According to LDA, ordered Ga0.25Al0.75Sb0.25As0.75 in R3m, no. 160 (uniaxial strain ∥ [1-100]: -3.6%) (remark: without LO-TO splitting) has a maximum zone-center phonon frequency (no LO-TO splitting) of 375 1/cm.
According to PET-OMat-S (machine-learned potential), BaTl2S4 in Cccm, no. 66 (remark: without LO-TO splitting) has a maximum zone-center phonon frequency (no LO-TO splitting) of 304 1/cm.